Computed values

r²SCAN predicts that Ba2Co2Ge2C (space group P-1) has an optical dielectric constant (real part, 633 nm) of 1.1 and an Im(ε) at 633 nm of 12.